DFT results

| formula | theory | remark | static relative permittivity of the film normal to the interface |
|---|---|---|---|
| film of cubic LaAlO$_{3}$(110) on HfN(100) | r²SCAN+rVV10 | carriers leaked into the film; this method missed its lab check | 29.7 |
| film of Zr$_{3}$GeO$_{8}$(001) on Mo(100) | r²SCAN+rVV10 | this method missed its lab check | 15.7 |
| film of t-ZrO$_{2}$(001) on 1L-MoTe$_{2}$ | r²SCAN+rVV10 | this method missed its lab check | 17.3 |
| film of HfSiO$_{4}$(101) on Rh(100) | r²SCAN+rVV10 | this method missed its lab check | 11.5 |